DFT results

crystal	symmetry	system	functional	computed band gap [eV]
(100) AlTa$_{4}$Si surface	I422	6.2 Å thin film	LDA	0.00
Al2PSb	R-3m	-	LAK	0.00
(110) Cd$_{2}$SeTe surface	I$\bar{4}$2d	6.7 Å thin film	HSE06	2.25
Ga$_{4}$Pt$_{2}$Pd$_{2}$La$_{3}$	Immm	-	PBEsol	0.00
Re$_{2}$VO$_{8}$	P$\bar{3}$m1	-	rev-vdW-DF2	0.00
MoZrS$_{2}$Te$_{2}$	Cm	-	HSE06+D3(BJ)	0.00
SnVS$_{4}$	P2/c	isolated sheet, 2L	HSE06+D3(BJ)	1.27
(100) Nb$_{3}$TiC$_{2}$N$_{2}$ surface	I4/mmm	8.8 Å thin film	PBEsol	0.00
(110) ZnMg$_{5}$ surface	P4/mmm	4.5 Å thin film	rev-vdW-DF2	0.00
AuNiPd$_{2}$	P4/mmm	-	r²SCAN	0.00
half-Heusler NiHfSi	-	-	rSCAN	0.86
HfS$_{2}$Br$_{2}$	C2/m	-	HSE06+D3	2.61
(11$\bar{2}$0) Zn$_{3}$Mg$_{2}$Se$_{4}$Te surface	R3m	8.2 Å thin film	SOGGA	2.08
Ni$_{4}$Pt$_{2}$Co$_{3}$	-	(100)-oriented film, ~11 Å thick, indexed on the ordered crystal's axes, outermost Ni replaced by Ru	HSE06	0.00
(100) RhAsTe surface	Pca2$_{1}$	9.2 Å thin film	BEEF-vdW	0.00
Nb8Au	I4/mmm	(110) surface, 6.8 Å film	HISS	0.00